Relaxed structures from a DFT study of interstitial Mo in ScAl7N8 (Cm)

They can include metastable forms and reference structures, such as a clean host or a free molecule. Learned potentials proposed many of the starting structures, and made any amorphous part.

A periodic cell (Al28MoN32Sc4, charge +3, net moment 1 μB), relaxed in DD-RSH-CAM:
65
Lattice="-5.0116 6.3218 5.4805 5.0116 6.3218 -5.4805 -5.0257 6.3218 -5.484" pbc="T T T"
Al -0.121 11.23 -8.101
N -0.54 9.482 -7.502
Al -2.495 9.482 -7.324
Al -2.473 12.7 -7.278
N -0.562 12.741 -7.238
N -2.947 6.319 -5.475
N 2.005 6.358 -5.48
N -3.002 9.482 -5.485
Sc 0.008 9.482 -5.486
N 2.063 9.482 -5.478
N -2.947 12.645 -5.475
Sc -5.015 12.67 -5.476
Sc -5.015 18.938 -5.476
Al 0.084 6.347 -5.431
Al -4.969 9.482 -5.446
N -2.676 15.804 -5.345
Al -2.457 7.892 -4.571
Al -2.457 11.072 -4.571
N -0.578 7.817 -4.518
Al 2.567 7.942 -4.525
N -5.594 7.975 -4.516
N -5.594 10.989 -4.515
N -0.578 11.147 -4.518
Al -2.246 14.061 -4.544
N -5.665 14.337 -4.452
N -5.665 17.27 -4.452
Mo -4.133 15.804 -3.981
N -3.113 4.706 -2.782
Al -5.003 7.938 -2.762
N -3.114 7.874 -2.777
Al 0.012 7.886 -2.753
Al -5.003 11.026 -2.762
N -3.114 11.09 -2.777
Al 0.012 11.078 -2.753
N -3.113 14.258 -2.782
Al 0.074 4.768 -2.672
N 1.979 4.775 -2.672
N 1.925 7.916 -2.705
Al -5.132 14.056 -2.621
Al -2.575 9.482 -2.024
Al -2.502 6.335 -1.852
N -0.629 6.327 -1.921
N -5.602 9.482 -1.94
N -0.66 9.482 -1.932
Al -2.502 12.629 -1.852
N -0.629 12.637 -1.921
Al -2.382 3.16 -1.766
N -0.498 3.16 -1.816
Al -7.488 9.482 -1.835
N -5.574 12.545 -1.757
Al -7.484 12.586 -1.797
Al -0.927 9.482 -0.135
Al -4.927 6.296 0.05
N -3.006 6.284 0.001
Sc -5.021 9.482 -0.006
N -2.839 9.482 -0.039
Al -7.258 11.225 0.936
Al -2.445 4.7 0.956
N -5.426 7.785 1.024
Al -2.579 7.825 0.999
Al -2.579 11.139 0.999
N -5.426 11.179 1.024
N -3.087 4.726 2.775
Al -4.937 7.874 2.808
N -3.032 7.867 2.808

A periodic cell (Al28MoN32Sc4, charge +3, net moment 3 μB), relaxed in DD-RSH-CAM with forces of up to 0.17 eV/Å left:
65
Lattice="-5.0116 6.3218 5.4805 5.0116 6.3218 -5.4805 -5.0257 6.3218 -5.484" pbc="T T T"
Al -0.147 11.241 -8.088
N -0.554 9.482 -7.507
Al -2.508 9.482 -7.322
Al -2.478 12.711 -7.275
N -0.567 12.751 -7.236
N -2.944 6.311 -5.474
N 2.005 6.361 -5.483
N -2.998 9.482 -5.481
Sc 0.016 9.482 -5.49
N 2.069 9.482 -5.473
Sc -5.009 12.674 -5.478
N -2.944 12.653 -5.474
Sc -5.009 18.933 -5.478
Al 0.085 6.345 -5.427
Al -4.963 9.482 -5.441
N -2.639 15.804 -5.37
Al -2.454 7.883 -4.572
Al -2.454 11.081 -4.572
Al -2.244 14.095 -4.565
N -0.575 7.821 -4.523
Al 2.569 7.94 -4.521
N -5.591 7.972 -4.519
N -5.591 10.992 -4.519
N -0.575 11.143 -4.523
N -5.666 14.34 -4.46
N -5.666 17.268 -4.46
Mo -4.159 15.804 -3.909
N -3.112 4.702 -2.78
Al -5 7.94 -2.766
N -3.111 7.87 -2.78
Al 0.014 7.888 -2.757
Al -5 11.024 -2.766
N -3.111 11.094 -2.78
Al 0.014 11.076 -2.757
N -3.112 14.262 -2.78
Al 0.079 4.77 -2.672
N 1.986 4.78 -2.672
N 1.924 7.919 -2.709
Al -5.159 14.045 -2.608
N -5.595 9.482 -1.957
Al -2.581 9.482 -2.028
Al -2.496 6.334 -1.853
N -0.623 6.329 -1.922
N -0.662 9.482 -1.934
Al -2.496 12.63 -1.853
N -0.623 12.635 -1.922
N -0.491 3.16 -1.811
Al -7.492 9.482 -1.817
N -5.578 12.534 -1.755
Al -7.489 12.575 -1.795
Al -2.366 3.16 -1.75
Al -0.947 9.482 -0.143
N -3.006 6.281 -0.003
Sc -5.053 9.482 -0.012
N -2.851 9.482 -0.04
Al -4.927 6.297 0.053
Al -7.255 11.191 0.916
Al -2.442 4.702 0.96
N -5.416 7.78 1.03
Al -2.589 7.826 0.994
Al -2.589 11.138 0.994
N -5.415 11.184 1.03
N -3.088 4.723 2.771
Al -4.933 7.872 2.809
N -3.026 7.862 2.809

A periodic cell (Al28MoN32Sc4, charge -1, net moment 3 μB), relaxed in DD-RSH-CAM with forces of up to 0.18 eV/Å left:
65
Lattice="-5.0116 6.3218 5.4805 5.0116 6.3218 -5.4805 -5.0257 6.3218 -5.484" pbc="T T T"
Al -0.044 11.04 -8.162
Al -2.539 9.482 -7.257
N -0.657 9.482 -7.318
Al -2.44 12.654 -7.288
N -0.542 12.653 -7.292
N 1.928 6.344 -5.457
N -2.848 6.375 -5.481
N 2.098 9.482 -5.457
N -2.848 12.588 -5.481
Al 0.026 6.363 -5.445
Al -5.016 9.482 -5.431
N -3.064 9.482 -5.418
Sc 0.041 9.482 -5.429
Al 0.026 12.601 -5.445
Sc -4.925 12.86 -5.422
Sc -4.925 18.747 -5.422
Mo -4.032 15.804 -4.654
N -5.586 7.903 -4.568
Al 2.579 7.896 -4.553
N -5.586 11.061 -4.568
N -0.573 7.825 -4.484
Al -2.447 7.908 -4.545
Al -2.447 11.056 -4.545
N -0.573 11.138 -4.484
Al -2.285 14.077 -4.511
N -5.87 14.333 -4.377
N -5.87 17.275 -4.377
N -3.144 7.829 -2.783
Al -5.01 7.863 -2.808
Al -5.01 11.1 -2.808
N -3.144 11.135 -2.783
N -3.069 4.75 -2.668
Al -0.005 7.915 -2.713
N 1.945 7.901 -2.73
Al -0.005 11.049 -2.713
Al -5.055 14.246 -2.681
N -3.069 14.214 -2.668
Al 0.017 4.793 -2.617
N 1.888 4.757 -2.614
N -5.5 9.482 -2.074
N -0.866 9.482 -2.077
Al -2.735 9.482 -2.037
Al -7.42 9.482 -1.885
Al -2.437 3.16 -1.807
N -0.54 3.16 -1.795
Al -2.514 6.336 -1.795
N -0.63 6.376 -1.847
Al -7.452 12.631 -1.808
N -5.554 12.632 -1.812
Al -2.514 12.628 -1.795
N -0.63 12.588 -1.847
Al -1.011 9.482 -0.208
N -2.944 9.482 -0.067
N -3.083 6.298 0.023
N -7.262 9.482 -0.035
Sc -5.184 9.482 -0.02
Al -2.432 4.746 0.928
Al -2.683 7.847 1.037
Al -2.683 11.117 1.037
Al -7.297 11.208 0.97
N -5.423 7.744 1.072
N -5.423 11.22 1.072
N -3.066 4.74 2.751
Al -4.995 7.849 2.864
N -3.123 7.885 2.867

A periodic cell (Al28MoN32Sc4, charge -4, net moment 2 μB), relaxed in DD-RSH-CAM with forces of up to 0.21 eV/Å left:
65
Lattice="-5.0116 6.3218 5.4805 5.0116 6.3218 -5.4805 -5.0257 6.3218 -5.484" pbc="T T T"
Sc -0.032 12.662 -10.939
Al 0.009 11.058 -8.181
N -0.85 9.59 -7.398
Al -2.424 12.596 -7.429
N -0.526 12.701 -7.383
Al -2.665 9.55 -7.282
Al -2.57 15.86 -7.312
N -2.85 12.142 -5.752
Sc 0.198 9.511 -5.666
N -3.284 16.237 -5.643
N 1.992 6.349 -5.455
Al 0.065 6.383 -5.47
N -2.978 6.403 -5.442
N -3.117 9.366 -5.416
Al -5.007 9.524 -5.387
N 2.28 9.571 -5.369
Sc -4.787 12.786 -5.384
Al -1.756 13.286 -4.728
Al -2.433 7.903 -4.525
N -0.553 7.888 -4.518
Al 2.579 7.942 -4.533
N -5.589 8.009 -4.461
Al -2.497 10.857 -4.528
N -0.642 11.113 -4.476
N -5.699 14.415 -4.472
N -5.706 17.369 -4.467
N -5.468 11.064 -4.433
Mo -3.113 14.928 -4.039
N 1.881 4.763 -2.83
Al 0.038 7.954 -2.758
Al -0.004 11.123 -2.751
Al 0.038 4.838 -2.744
N -3.057 4.85 -2.724
N -3.058 7.948 -2.704
N 1.935 7.931 -2.728
Al -4.979 7.963 -2.709
Al -4.989 11.077 -2.658
N -3.107 11.056 -2.693
Al -5.273 14.316 -2.639
Al -2.576 12.829 -1.977
N -3.522 14.475 -2.005
Al -2.367 6.38 -1.851
N -0.512 6.407 -1.904
N -5.684 9.51 -1.895
N -0.644 12.677 -1.903
Al -2.332 3.27 -1.779
N -0.418 3.254 -1.756
Al -2.506 9.522 -1.783
N -0.599 9.525 -1.846
N -5.648 12.636 -1.791
Al -7.534 12.669 -1.787
Al -4.629 5.977 -0.186
N -2.756 6.273 -0.044
N -3.071 9.51 -0.014
Al -0.129 9.592 0.008
Sc -5.317 9.362 0.131
N -4.933 7.478 0.85
Al -2.698 7.912 0.933
Al -2.549 11.054 0.895
Al -2.298 4.787 0.984
Al -7.449 11.179 0.952
N -5.575 11.242 0.972
N -3.095 4.818 2.712
Al -5.072 7.905 2.689
N -3.105 7.917 2.826

A periodic cell (Al28MoN32Sc4, charge +5, net moment 1 μB), relaxed in HSE06 with forces of up to 0.42 eV/Å left:
65
Lattice="-5.0116 6.3218 5.4805 5.0116 6.3218 -5.4805 -5.0257 6.3218 -5.484" pbc="T T T"
Al -0.734 10.993 -8.178
N -0.678 9.369 -7.383
Al -2.542 9.304 -7.265
N -0.575 12.622 -7.304
Al -2.477 12.729 -7.26
Sc -0.036 9.398 -5.478
N -3.114 9.475 -5.487
N 2.031 9.451 -5.522
Al -0.024 12.546 -5.452
N -3.033 12.612 -5.499
N -2.707 15.657 -5.542
Al -5.044 9.474 -5.448
N -2.938 6.165 -5.332
Al 2.574 7.935 -4.566
Al -2.663 7.969 -4.575
N -5.653 10.979 -4.552
Al -2.511 11.049 -4.58
N -0.718 7.632 -4.511
N -5.596 7.97 -4.511
N -0.633 11.052 -4.531
Al -2.401 14.057 -4.521
N -5.763 14.217 -4.497
N -5.354 17.179 -4.513
Al -1.405 5.963 -3.869
N -2.826 4.722 -2.797
N -3.12 7.821 -2.758
Al -5.027 7.858 -2.758
N 1.892 7.864 -2.781
Al -5.017 11.018 -2.807
N -3.133 11.036 -2.791
Al -0.012 11.014 -2.764
Al -5.019 14.208 -2.8
N -3.098 14.242 -2.787
N 2.181 4.705 -2.686
Al 0.016 7.908 -2.729
Al 0.254 4.613 -2.573
N -0.706 6.225 -2.083
Al -7.488 9.437 -1.971
N -5.61 9.443 -1.987
Al -2.583 9.462 -1.961
Al -2.501 12.609 -1.96
N -0.647 12.572 -1.989
N -0.66 9.428 -1.881
N -5.55 12.601 -1.869
Al -2.379 3.071 -1.817
N -0.472 3.086 -1.827
Al -7.45 12.529 -1.825
Al -2.669 6.326 -1.708
Al -4.783 12.719 -0.2
Sc -0.188 12.636 -0.06
N -2.898 12.686 -0.081
Sc -0.078 6.316 -0.048
Sc -5.179 9.429 -0.031
N -2.874 9.447 -0.018
Al -0.87 9.392 -0.028
N -3.115 6.244 0.051
Al -2.502 4.672 0.939
Mo -8.391 10.697 0.937
Al -3.038 11.091 0.896
N -5.541 7.738 0.977
Al -2.617 7.776 1.029
N -5.02 11.222 1.018
Al -4.986 7.795 2.746
N -3.108 4.69 2.76
N -3.114 7.769 2.835

A periodic cell (Al28MoN32Sc4, charge -2), relaxed in DD-RSH-CAM:
65
Lattice="-5.0116 6.3218 5.4805 5.0116 6.3218 -5.4805 -5.0257 6.3218 -5.484" pbc="T T T"
Al -0.027 11.098 -8.318
N -0.509 9.458 -7.569
Al 2.197 9.458 -7.586
Al -2.497 9.458 -7.314
Al -2.412 12.622 -7.306
N -0.52 12.654 -7.337
Al -2.525 15.78 -7.264
N 2.043 9.458 -5.6
Sc -4.9 6.585 -5.463
Sc -0.152 9.458 -5.52
Sc -4.901 12.331 -5.463
N -2.82 12.648 -5.484
N -2.237 9.458 -5.432
Al -5 15.78 -5.443
N -3.052 15.78 -5.422
Mo -4.094 9.458 -4.887
N -5.574 14.186 -4.61
Al -2.433 14.195 -4.55
N -5.574 17.373 -4.61
Al -2.263 7.736 -4.457
Al 2.336 7.834 -4.469
Al -2.263 11.18 -4.458
N -0.385 7.717 -4.439
N -5.886 8.016 -4.411
N -5.886 10.9 -4.411
N -0.385 11.198 -4.439
N 1.974 4.731 -2.759
N -3.175 4.812 -2.811
Al -4.993 8.003 -2.775
Al -4.994 10.913 -2.775
Al -5.039 14.14 -2.838
N -3.175 14.103 -2.811
Al 0.01 4.687 -2.706
N -3.005 7.869 -2.668
N -3.005 11.046 -2.668
Al 0.029 7.82 -2.635
N 1.894 7.866 -2.63
Al 0.029 11.096 -2.635
N -0.971 3.136 -2.228
N -0.626 6.241 -1.877
N -5.532 12.583 -1.857
N -0.626 12.675 -1.877
Al -2.506 6.274 -1.806
N -5.672 9.458 -1.813
Al -2.407 9.458 -1.811
N -0.514 9.458 -1.812
Al -7.423 12.616 -1.825
Al -2.506 12.641 -1.806
Al -1.052 3.136 -0.358
Al -4.976 6.348 -0.004
N -3.074 6.316 0.004
N -2.903 9.458 0.009
N -7.831 12.59 -0.004
Al -4.976 12.567 -0.004
N -3.074 12.6 0.004
Sc -4.968 9.458 0.057
Al -2.415 7.867 0.905
Al -7.445 11.042 0.93
Al -2.415 11.048 0.904
Al -2.675 4.76 1.012
N -5.57 7.786 0.984
N -5.57 11.129 0.984
N -3.038 7.863 2.721
Al -5.002 7.907 2.775
N -3.118 4.728 2.851
